Calculated properties

PET-OMat-S+D3(BJ) (machine-learned potential) predicts that beryllia (BeO) in P6$_{3}$/m (pressure: 1.5 GPa) has an average κ$_{L}$ at 300 K of 95.82 W m⁻¹ K⁻¹, a 300 K lattice thermal conductivity (LTC) transverse to the c axis of 63.07 W m⁻¹ K⁻¹, a c-axis lattice thermal conductivity at 300 K of 161.3 W m⁻¹ K⁻¹ and a κ$_{l}$,avg (300 K, no isotope scattering) of 96.14 W m⁻¹ K⁻¹. Experiment gives BeO (P63mc) at ambient pressure a thermal conductivity of 250 W/(m K) (substrate). Experiment gives BeO (beryllia, P63mc) at ambient pressure a thermal conductivity of 260 W/(m K) (298 K). Experiment gives BeO (bromellite, P63mc) at ambient pressure a thermal conductivity of 370 W/(m K) (in the basal plane).
r2SCAN predicts that CaLa$_{2}$SnO$_{6}$ (calcium lanthanum tin oxide) in R3 (using the PbLa$_{2}$SnO$_{6}$ cell parameters) has a static k value of 22.